Calculated properties

We ran EAM (force field) on TaCoAl5 (P4/mmm) (remark: doubtful: it relaxed to a cell whose proportions differ from the given one's by over 8%) and found that its elastic stiffness constant C44 is 32.88 GPa, its Poisson's ratio ν_H in the Hill approximation is 0.381, its v_L (polycrystal) is 4.090 km s⁻¹, its transverse elastic wave velocity in the polycrystal is 1.792 km s⁻¹ and its elastic Debye temperature θ_D is 234.9 K.
When Au6 Nb2 Ta1 (R-3m, No. 166) (at 6 GPa) is calculated with DFT (PBEsol) (remark: without LO-TO splitting), the maximum zone-center phonon frequency (no LO-TO splitting) is 203 cm-1.
We ran PET-OMat-S (machine-learned potential) on Mo1 Pt2 (Immm, No. 71) ([100] axis strained uniaxially by -1%) and found that its strain energy is 1.424 meV atom⁻¹ and its uniaxial stress (+ tensile, − compressive) is -2.998 GPa.
We ran r2SCAN meta-GGA on S3 Te1 Zn4 (R3m, No. 160) and found that its volumetric mass density is 4.646 g/cc, its mean distance to the closest neighbouring atom is 2.363 angstrom, its unit-cell parameter a is 3.942 angstrom, its cell parameter along the c axis is 38.66 angstrom and its ⟨d⟩ from the Zn site to its 4 NNs is 2.419 angstrom.
We ran r2SCAN meta-GGA on Ga1 In1 P1 Sb1 (Cm, No. 8) and found that its average distance between P and its 4 nearest neighbours is 2.493 angstrom and its average distance between Sb and its 4 nearest neighbours is 2.722 angstrom.
We ran DFT (PBEsol) on Zn4SSe3 (P-43m) (at 4 GPa) (remark: without LO-TO splitting) and found that its maximum zone-center phonon frequency (no LO-TO splitting) is 316 cm-1.
When delafossite YCuO2 (R-3m) (+1% biaxial strain in the (11-20) plane) is calculated with DFT (PBEsol), the softest optical mode frequency at q = 0 (negative if unstable) is 123.7 cm-1, the orientationally averaged electronic relative permittivity ε_r,∞ is 5.036 and the long-wavelength index of refraction (isotropic average) is 2.244.
We ran PET-MAD-S 1.6+D3(BJ) (machine-learned potential) on Ag1 Cs2 F6 Rh1 (Fm-3m, No. 225) and found that its formation energy is -2.30 eV per atom.